Simulation summary

Calculations on the reaction [C4H9O3P]H* + RuO4 → [C4H9O3P]ORuO2(OH)* at a full inhibitor layer of butylphosphonic acid (bound by BuPO3H2 + OH* → PC4H10O3* + H2O; 0.7 per nm²) on methyl-functionalized amorphous SiO2 (model of SiOCH) with 2.8 Si-CH3/nm² and 1.4 OH/nm² (surface cell area 1.45 nm², p = 10 Pa) with transition-state theory on rev-vdW-DF2//r2SCAN+rVV10 (remark: not checked against measurements; one patch of a glass that a learned potential made; the slab may have a lower form; with estimated vibrations) yield an Arrhenius activation energy of the surface reaction starting from the adsorbed state at 250 °C of 0.83 eV, a log10(k/s⁻¹) from the adsorbed state at 250 °C of 4.4, a decadic logarithm of the reverse reaction rate constant, k in s⁻¹, at 250 °C of -2.0 and a base-10 logarithm of the reactive sticking coefficient, 250 °C of -9.0.
Calculations on the reaction Ti(NMe2)4 → C8H23N4Ti* + H* (by C-H scission; Ti(NMe2)4 = tetrakis(dimethylamido)titanium) at a full inhibitor layer of bis(dimethylamino)dimethylsilane (bound by SiMe2(NMe2)2 → SiC6H17N2* + ½ H2; 1.9 per nm²), less one molecule per cell, on Ru(0001) (clean surface) (surface cell area 1.57 nm², p = 10 Pa) with transition-state theory on rev-vdW-DF2//r2SCAN+rVV10 (remark: not checked against measurements; with estimated vibrations) yield an Arrhenius activation energy of the surface reaction starting from the adsorbed state at 250 °C of 0.41 eV, a log10(k/s⁻¹) from the adsorbed state at 250 °C of 4.2, a decadic logarithm of the reverse reaction rate constant, k in s⁻¹, at 250 °C of 4.9 and a base-10 logarithm of the reactive sticking coefficient, 250 °C of -6.1.
With transition-state theory on optB88-vdW//r2SCAN+rVV10, we obtain for the reaction WCl4* + H2 → WHCl3* + HCl on a-Si3N4 (4.3 NH2/nm², 4.3 NH/nm²) after the reaction N-H* + WCl5 → N-WCl4* + HCl (surface cell area 1.16 nm², p = 10 Pa) (remark: not checked against measurements; its edge-sharing tetrahedra may be unusually reactive; one patch of a glass that a learned potential made; the slab has a lower form) an Arrhenius activation energy of the surface reaction starting from the adsorbed state at 250 °C of 1.16 eV, a log10(k/s⁻¹) from the adsorbed state at 250 °C of -0.7, a decadic logarithm of the reverse reaction rate constant, k in s⁻¹, at 250 °C of 8.5, an Arrhenius activation energy for product desorption into the gas phase at 250 °C of 0.47 eV, a log10 of the desorption rate constant of the gaseous product in s⁻¹ at 250 °C of 10.5 and a base-10 logarithm of the reactive sticking coefficient, 250 °C of -14.2.
With transition-state theory on r2SCAN+rVV10, we obtain for the reaction Mo(C6H6)2 → C12H11Mo* + H* (by C-H scission) at a full inhibitor layer of bis(dimethylamino)dimethylsilane (bound by SiMe2(NMe2)2 → SiC4H12N* + C2H6N*; 1.3 per nm²), less one molecule per cell, on W(110) (clean surface) (surface cell area 1.48 nm², p = 10 Pa) (remark: not checked against measurements; with estimated vibrations) an Arrhenius activation energy of the surface reaction starting from the adsorbed state at 250 °C of 0.35 eV, a log10(A / s⁻¹) for the reaction from the adsorbed state at 250 °C of 13.1, a log10(k/s⁻¹) from the adsorbed state at 250 °C of 9.7 and a decadic logarithm of the reverse reaction rate constant, k in s⁻¹, at 250 °C of 6.8.